HSE06 ΔSCF on r2SCAN+rVV10 geometries gives a surface Zr atom (bonded to 6 O, and to O of the adsorbate; 1.7 Å below the adsorbate-free surface's top heavy atom) beside intact adsorbed iPrOH on hydroxylated monoclinic ZrO2(-111), with 4.5 bridging OH per nm² (coverage 0.75 per nm²) (remark: its lab check passed, but had no case like this; a bond of the surface opens; less sure for a transition metal in a compound) a ΔE_B(Zr 3d5/2) relative to the substrate line of 0.07 eV.